Simulation summary

Al2Lu [Fd-3m], jump of one host Lu atom into a neighboring Lu vacancy, 3.34 Å jump with fractional vector 0.25, 0.25, 0.25 by PBEsol + a wind-force scattering model (remark: the same calculation in r2SCAN missed its lab check; its sign is often wrong in transition metals) => electromigration wind-force coefficient K, Z*_wind × ρ, with j parallel to the jump vector (negative = force in the direction of electron flow) -285 μΩ·cm
W [Im-3m], jump of one solute Fe atom into a neighboring W vacancy, 2.74 Å jump with fractional vector 0.5, 0.5, 0.5 by PBEsol + a wind-force scattering model (remark: the same calculation in r2SCAN missed its lab check; its sign is often wrong in transition metals) => electromigration wind-force coefficient K, Z*_wind × ρ, with j parallel to the jump vector (negative = force in the direction of electron flow) -66 μΩ·cm